First-principles data

## Al₂NiPt (I4̄m2, tetragonal), Zn-for-Pt substitution, 1 out of 9
PBEsol results
ΔE_sub: 1.68 eV

## LaScIn (P4/nmm), Sn substituting for In, 1 in 8
r2SCAN+D3(BJ)-ATM results
ΔE_sub: -0.83 eV

## IrY₂Si₂ (C2/m, monoclinic), Zn-for-Si substitution (next to 1 Ir, 1 Si and 7 Y), 1 out of 12
HSE06 results
remark: doubtful: it includes the strain energy of another functional's geometry
ΔE_sub: 1.11 eV

## Ni₂Mo₃N (P4₁32, cubic), S-for-N substitution, 1 out of 4
PBEsol results
ΔE_sub: 2.70 eV

## SnGe₃O₈ (C2, monoclinic), Sb-for-Ge substitution (site 2 of 2), 1 out of 6
r²SCAN results
ΔE_sub: 2.33 eV

## CrRbC₂O₆ (R3̄, rhombohedral), Ge-for-C substitution, 1 out of 8
HSE06 results
remark: doubtful: two programs disagree under PBEsol
ΔE_sub: 1.17 eV

## Al₂GdSi₂ (P3̄m1, trigonal), Y-for-Gd substitution, 1 out of 6
MACE-MPA-0 (machine-learned potential) results
ΔE_sub: 0.06 eV

## Al₅Cr₂Hf (C2/m, monoclinic), Nb-for-Hf substitution, 1 out of 4
MACE-MPA-0 (machine-learned potential) results
ΔE_sub: 0.33 eV